DFT results

Mo2Nb6Hf, (001) slab, about 9 Å thick (on the ordered crystal's own axes), with V for the outermost Nb / r2SCAN meta-GGA / density of states within about 0.2 eV of the Fermi level: 1.099 states/eV per atom
Cu2SrSiS4 in I-42m, No. 121, (100) facet, 15.3 Å film / HSE03 / calculated band gap: 2.32 eV; vs experimental value: bulk Cu2SrSiS4 (trigonal): band gap 3.04 eV
VCr3 in P4/mmm, neutral Cr-on-V antisite, 32-atom cell / SG4 / density of states within about 0.4 eV of the Fermi level: 0.628 states/eV per atom
Ca6S5 in C2/m, Cl substituting for S (site 3 of 3), 1 in 15 / DFT (PBEsol) / substitution energy: 0.62 eV
Al3Zn2 in P-3m1, No. 164, Zn_Al^× (next to 6 Al and 6 Zn), 35-atom cell, Al-rich / HSE06 hybrid DFT (remark: doubtful: it includes the strain energy of another functional's geometry) / formation energy: -0.10 eV
PdIr2Si2 in P4/mbm, No. 127, V_Pd^×, 40-atom cell / r2SCAN meta-GGA / mean outward shift of the defect site's first shell of neighbours: -0.038 Å / largest shift of a host atom: 0.195 Å
PbCGe2Si6 in Cm, No. 8 / PET-MAD-S 1.6 (machine-learned potential) / formation energy: 0.28 eV per atom
Pd5La2Ge2 in P4/mmm, No. 123, Pd_La^× (12-fold site), 36-atom cell, from the pure elements / BEEF-vdW (remark: doubtful: it includes the strain energy of another functional's geometry) / formation energy: 2.37 eV
Cd2Pd2Ba3 in Immm, No. 71 / r2SCAN meta-GGA / volume: 32.5 Å³ per atom
MnCaCs2F6 in Fm-3m, No. 225, V_Cs^×, 30-atom cell, from the pure elements / r2SCAN meta-GGA / formation energy: 4.09 eV
wurtzstannite copper cadmium germanium sulfide, Bi_Ge, 1 in 4 / DFT-LDA (remark: doubtful: it includes the strain energy of another functional's geometry) / substitution energy: 1.56 eV
MgIrGe in P-62m, Ga substituting for Ge (next to 3 Ir and 6 Mg), 1 in 9 / MS-PBEl (remark: doubtful: it includes the strain energy of another functional's geometry) / substitution energy: 0.14 eV
NiRh3Ru4 in P-6m2, No. 187, Fe_Rh (next to 6 Rh and 6 Ru), 16.7% Fe / DFT-LDA / density of states within about 0.4 eV of the Fermi level: 1.215 states/eV per atom
TiZr2C3 in I4/mmm, No. 139, V_Ti^×, 30-atom cell, from the pure elements / HSE06 hybrid DFT (remark: doubtful: it includes the strain energy of another functional's geometry) / formation energy: 9.68 eV
Bi2GaZr3Hf3 in P-62m, No. 189 / vdW-DF3-opt2 / density of states within about 0.4 eV of the Fermi level: 0.450 states/eV per atom
GaZn5Ca6 in Cmmm, No. 65, (010) facet, 22.9 Å film / HISS / density of states within about 0.2 eV of the Fermi level: 0.531 states/eV per atom